Simulation summary

With rev-vdW-DF2, we obtain for lanthanum tantalate (LaTaO4) (Pbca) (+1.2% biaxial strain in the (001) plane) a calculated band gap of 2.77 eV.

Calculations on Ga8TeSe4S3 (P3m1) with HSE06+D3 yield a calculated band gap of 1.11 eV.

Calculations on Pt14CrV (Imm2) with PBEsol yield a calculated band gap of 0.00 eV.

Calculations on OsMnBaO6 (P-31m) with PBEsol+DMFT yield a calculated band gap of 0.00 eV.

With DD-r2SCANH, we obtain for carbon disulfide (CS2) (Cmce) a calculated band gap of 5.78 eV.

With PBEsol, we obtain for GaPd4La (Cmmm) a calculated band gap of 0.00 eV.

With PBEsol+D3(BJ), we obtain for BiCuSr (P4/nmm) a calculated band gap of 0.00 eV.

Calculations on Pt2Si3 (P63/mmc) (at 4 GPa) with HSE06 yield a calculated band gap of 0.00 eV.

With r2SCAN, we obtain for Al3CoRh2 (P4/mmm) a calculated band gap of 0.00 eV.

Calculations on Pb5SrTe6 (C2/m) (-1.5% biaxial strain in the (001) plane) with HSE06 yield a calculated band gap of 1.50 eV.

Calculations on PdNa2S2 (Cmc21) with HSE06 yield a calculated band gap of 2.04 eV.

Calculations on Bi3InSTe5 (Cm) with DD-r2SCANH yield a calculated band gap of 1.38 eV.